r2SCAN predicts that Mg2PdZn5 in I4/mmm has a density of states within about 0.4 eV of the Fermi level of 0.299 states/eV per atom.